DFT results

compound  system  functional  remark  result
disordered RuO₂ on Ru(0001) with an OH density of 3.8 nm⁻² (ruthenium native-oxide model)  reaction MoF6 → MoF5* + F*, in-plane cell area 1.57 nm²  optB88-vdW//r2SCAN+rVV10  not checked against measurements; a structure isn't fully relaxed; its electronic state is in doubt; one patch of a glass that a learned potential made  energy of the adsorbed products relative to the separated reactants -0.74 eV
polar orthorhombic (Pca21) HfO2 with La on 6.25% of the cation sites and compensating vacancies on 1.56% of the O sites  (111) film at -3% biaxial strain, one quasi-random Hf30La2O63 cell, single domain, axis 1 the long one and 3 along the polarization as counted from fluorite  PBEsol  not checked against measurements  elastic modulus C11 396 GPa; elastic modulus C22 380 GPa; elastic modulus C33 385 GPa; elastic modulus C23 137 GPa; elastic modulus C13 142 GPa; elastic modulus C12 168 GPa
adsorbate-free Mo(110) surface  ordered monolayer of the carboxylic acid C13H26O2 (R-COOH → RCOO* + ½ H2, R = dodecyl), grafting density 4.09 molecules/nm², 2 per simulation cell  BEEF-vdW on rev-vdW-DF2 geometries  this kind of calculation missed its lab check; such changes were mostly too negative; a carboxylate has bent over, and binds through its carbon too  change in work function after coating (Δφ) -0.65 eV
(110)-twinned MnP-type NiSi with Ni replaced by Si at the twin boundary  GB solute coverage = 1.47 atoms nm⁻²  r2SCAN  -  shortest Si-Ni contact 2.41 Å; minimum Si-Si internuclear distance 2.43 Å; Q_Bader of solute Si 0.04 e; dilation normal to the GB plane relative to the clean GB 0.06 Å
β-Si₃N₄(0001) surface with 6.0 NH₂ groups and 6.0 NH groups per nm²  etch step (*N)2(*NH)Si(SH) + HF(g) + H2O(g) → (*N)2(*NH)SiF + H2O(g) + H2S(g) (HF replacing SH, with H2O as the proton's relay), A_cell = 1.50 nm²  HSE06-D3(BJ)//r2SCAN+rVV10 with a ωB97M-V cluster correction  not checked against measurements; a lower adsorbed state, with the proton already passed, may exist  total adsorption energy of the two co-adsorbed reactants (negative for exothermic adsorption) -1.01 eV
amorphous In-Ga-Zn oxide (In:Ga:Zn = 1:4:1)  O vacancy (charge +1; the missing O was bonded to 1 In and 3 Ga; nearest metals Ga at 1.8 Å, Ga at 2.1 Å, Ga at 2.5 Å, In at 2.5 Å and Ga at 3.2 Å)  HSE06 on r2SCAN geometries  not checked against measurements; a learned potential made the glass; this form is never the stable one in HSE06  standard deviation σ of the entire In, Ga and H hyperfine pattern in ESR 138.1 mT; standard deviation σ of the entire In, Ga and H hyperfine pattern in ESR after removing the nucleus with the largest contribution 9.8 mT; participation ratio (PR) of the spin density as a fraction of a roughly 170-atom cell 0.020
MoNF₃_ads + H_ads → MoNF₂_ads + HF_ads on Mo₂N(001) (β phase, Mo/N-terminated)  -  RPBE//rev-vdW-DF2  this method puts whole depositions too far uphill  reaction energy at infinite separation of the adsorbed species 1.73 eV
hydroxylated monoclinic ZrO2(-111), with 4.5 bridging OH per nm², carrying the product of O-H* + Ru(EtCp)2 → O-Ru(EtCp)* + EtCpH  H2 adsorbed, 1.33 nm² cell  rev-vdW-DF2//r2SCAN+rVV10  not checked against measurements; the precursor's own reaction is doubtful  molecular ΔE_ads (negative for binding) -0.13 eV